{"formula": "the aqueous equilibrium [Ti(PO4)(OH)3(H2O)]²⁻ + H3PO4 ⇌ [Ti(HPO4)2(OH)2(H2O)]²⁻ + H2O", "case": "ligand, in any protonation state: phosphate", "xc": "DLPNO-CCSD(T)/CBS//B3LYP-D4 plus ωB97M-V/SMD solvation with no outer waters", "remark": "not checked against measurements, and ωB97M-V/SMD's mean absolute error on binding constants is 9.3 log units", "common logarithm of the reaction equilibrium constant at 25 °C": 13.6}
{"formula": "BiSbTe3", "sg": "P2/m", "case": "Mn_{Sb} defect, ordered phase of the alloy", "xc": "DD-RSH-CAM", "remark": "a further charge may be stable; this method missed its lab check", "highest stable charge state [e]": 0.00, "lower end of the stable charge-state range [e]": -1}
{"formula": "4H-SiC", "sg": "P63mc", "case": "Mg on Si's site next to N on C's site, 4H polytype, charge 0, spin 1/2, on the hexagonal site of C and the quasi-cubic site of Si, about C1 symmetry, nucleus: Si with 4 C at 1.85 to 1.89 Å, 1.85 Å from the atom with the most spin", "xc": "PBEsol on HSE06 geometries", "atomic spin population (Voronoi partitioning) [electrons]": 0.005}
{"formula": "GaSb", "sg": "F-43m", "case": "under uniaxial tension along [110], all other stress components relaxed", "xc": "RPBE", "true stress at 30% tensile strain [GPa]": 7.32}
{"formula": "2H-WS2 (P63/mmc) with 6.25% of the S atoms replaced by Cl (2.3×10²¹ cm⁻³)", "case": "bulk, supercell model with neutral dopants, fixed undoped r2SCAN+rVV10 lattice, Wyckoff site symmetry 3m", "xc": "r2SCAN on r2SCAN+rVV10 geometries", "remark": "not checked against measurements; another form is close in energy, and other methods may prefer it", "SOC correction to EF − EC in a rigid-band model of the pristine host at equal electron density [eV]": -0.013}
{"formula": "amorphous In-Ga-Zn oxide (In:Ga:Zn = 1:1:2)", "case": "defect-free", "xc": "LAK ΔSCF on r2SCAN geometries", "remark": "such values missed their lab check; a learned potential made the glass", "mean over 8 quenched samples of the change in the mean EB(O 1s) − EB(Ga 2p) relative to crystalline β-Ga2O3 [eV]": -0.25, "mean O 1s minus Ga 2p BE difference, change relative to crystalline β-Ga2O3 (min over 8 quenched samples) [eV]": -0.34, "maximum over 8 quenched samples of the change in the average O 1s minus Ga 2p binding-energy separation relative to crystalline β-Ga2O3 [eV]": -0.08, "1σ spread of the change in the mean binding energy difference (O 1s − Ga 2p) across 8 quenched samples [eV]": 0.09, "average over 8 quenched samples of the change in the mean O 1s less In 3d binding-energy difference relative to crystalline In2O3 [eV]": 0.13, "shift of the mean BE(O 1s) − BE(In 3d) versus crystalline In2O3, minimum over 8 quenched samples [eV]": 0.06}
{"formula": "interstitial H at the coincidence interface of Si-terminated NiSi2(111) with O-terminated α-quartz SiO2(0001)", "case": "one solute per 0.88 nm² of interface, lattice-matched at 7:4 surface cells with a 19.1° twist, mismatch strain of 2.4% and 2.4% taken up by SiO2", "xc": "DFT-r2SCAN", "remark": "not checked against measurements; an idealized interface, with no sites tried inside the SiO2; the partner has distorted; the conductor would break within itself first; the bare oxygen-rich face may have a lower form", "interstitial-solute segregation energy to the NiSi2 fracture surface from bulk NiSi2 (negative for favorable segregation) [eV]": -2.46}
{"formula": "wurtzite GaN", "sg": "P63mc", "case": "Ca on Ga's site next to Ge on Ga's site, charge +1, spin 1/2, about C1 symmetry, nucleus: Ga with 4 N at 1.93 to 1.95 Å, 3.37 Å from the atom with the most spin", "xc": "DFT-HSE06", "⁶⁹Ga nuclear quadrupole coupling eQV_zz/h [MHz]": -3.97, "quadrupolar asymmetry parameter ηQ": 0.37, "atomic spin population (Voronoi partitioning) [electrons]": -0.002, "s-projected spin magnetization within the atom's PAW sphere [electrons]": -0.001, "p-orbital spin population in the atom's PAW sphere [electrons]": -0.001}
{"formula": "alpha-Al2O3", "sg": "R-3c", "case": "Mg on Al's site next to interstitial H, net spin 2 μB at charge +2 and 1 μB at charge +1", "xc": "DFT-r2SCAN", "remark": "it has rearranged away from the named sites; one charge is never the lowest (negative U); one charge would lose its carrier to a band; from an extrapolated curve; such values missed their lab check", "reorganization energy in charge state +2, from the optimized geometry of charge state +1 [eV]": 0.71, "Huang–Rhys factor S for relaxation in charge state +2 from the geometry of charge state +1": 10}
{"formula": "elementary step CNH* → NH* + C* on the Si-terminated HfSi(210) slab (lattice axes b < c < a)", "xc": "harmonic transition-state theory on optB88-vdW//rev-vdW-DF2", "remark": "the same calculation in rev-vdW-DF2 missed its lab check on barriers; the surface itself rearranges; a much lower path may exist", "log10 kf(200 °C) in s⁻¹": 0.8, "log10 kf(300 °C) in s⁻¹": 3.0, "log10 kf(400 °C) in s⁻¹": 4.5, "log10 of the backward rate constant in site⁻¹ s⁻¹ at 300 °C and unit coverages": -3.7}
{"formula": "C in place of O with additional F near the interface of amorphous SiO2 atop amorphous InGaZnO4 in model 2", "case": "in the amorphous InGaZnO4, 6.6 Å away from interface 1", "xc": "DFT-HSE06", "remark": "one site in one model", "spin-only total magnetic moment of the supercell, charge state +5 [μB]": 0.00}
{"formula": "ZrSiO4", "sg": "I41/amd", "case": "P on Si's site next to Y on Zr's site, charge 0, atom: Y with 8 O at 2.22 to 2.44 Å, part of the defect", "xc": "HSE06 ΔSCF on r2SCAN geometries", "remark": "such values missed their lab check, which had only other elements", "Y 3d core-level binding energy shift relative to substitutional Y on the Zr site in charge state -1 [eV]": 0.47}
{"formula": "an O vacancy near the interface of orthorhombic HfO2(100) on amorphous SiO2", "case": "0.6 Å into the amorphous SiO2 from interface 1, at a site bonded to 1 Hf + 1 Si", "xc": "DFT-HSE06", "remark": "one site in one model; this method missed its lab check", "Fermi contact coupling of 177Hf at the atom carrying the most spin, charge state -1 [MHz]": 316.5}
{"formula": "the aqueous equilibrium [Ta(C3H2O4)(C3H3O4)(OH)2(H2O)] ⇌ [Ta(C3H2O4)(C3H3O4)(OH)3]⁻ + H⁺", "case": "ligand, in any protonation state: malonate", "xc": "r2SCAN-D4/SMD//B3LYP-D4 with 12 explicit outer waters", "remark": "the same calculation in ωB97M-V/SMD missed its lab check; the method's mean absolute error on like measurements is 2.6 log units", "pKa (25 °C)": -1.9}
{"formula": "Mo2C", "sg": "Pbcn", "case": "K diffusing by the vacancy mechanism, on the Mo site, paired with a V_Mo, axes a < c < b", "xc": "PBEsol on r2SCAN geometries", "remark": "the same calculation in r2SCAN missed its lab check", "activation energy of diffusion at a fixed vacancy concentration [eV]": 2.29}
{"formula": "amorphous Ga2O3", "case": "O atom (of a hydroxyl; neighbours Ga at 1.91 Å (which has 5 O), Ga at 1.98 Å (6 O); H at 0.968 Å; 0.97 Å from the defect) at interstitial H (charge -1; as a hydroxyl; nearest metals Ga at 2.4 Å, Ga at 2.6 Å, Ga at 2.8 Å, Ga at 2.8 Å and Ga at 2.9 Å)", "xc": "DFT-r2SCAN", "remark": "not checked against measurements; a learned potential made the glass; metals trap two of the electrons; without the cell's charged background, about 0.2 eV higher per unit of positive charge; with the core hole its sign may differ", "initial-state ΔBE(O 1s) vs. the O mean in the defect-free film [eV]": 0.54, "O 1s BE shift (initial state only, same atom, defective minus pristine) [eV]": 0.87}